Simulation summary

Task: estimate the PET-OMAD-S (machine-learned potential) result for Pd7Zn [I4/mmm].
Answer: elastic stiffness c44 79.19 GPa, Poisson's ratio from the Hill-averaged bulk and shear moduli 0.381, longitudinal sound speed in the polycrystalline material 4.604 km s⁻¹, polycrystalline shear wave velocity 2.022 km s⁻¹ and elastic-constant Debye temperature T_D 279.7 K

Q: What does DFT-PBEsol give for PtGe2 (platinum digermanide) [Fm-3m]?
A: The elastic stiffness c44 is 12.16 GPa, the direction-averaged Drude plasma frequency is 6.207 eV, the (ρλ)_avg over directions is 10.96 10⁻¹⁶ Ω m², the Poisson's ratio from the Hill-averaged bulk and shear moduli is 0.447, the longitudinal sound speed in the polycrystalline material is 3.790 km s⁻¹ and the polycrystalline shear wave velocity is 1.175 km s⁻¹.

Task: estimate the SevenNet-l3i5 (machine-learned potential) result for Ni2PdIn [P4/mmm].
Answer: elastic stiffness c44 70.15 GPa, Poisson's ratio from the Hill-averaged bulk and shear moduli 0.334, longitudinal sound speed in the polycrystalline material 4.588 km s⁻¹, polycrystalline shear wave velocity 2.291 km s⁻¹ and elastic-constant Debye temperature T_D 314.3 K

Task: estimate the PET-OMAD-S (machine-learned potential) result for GaBP2 [P-4m2].
Answer: elastic stiffness c44 86.47 GPa, Poisson's ratio from the Hill-averaged bulk and shear moduli 0.244, H_V (empirical estimate) 10.70 GPa, longitudinal sound speed in the polycrystalline material 7.384 km s⁻¹, polycrystalline shear wave velocity 4.297 km s⁻¹ and elastic-constant Debye temperature T_D 570.3 K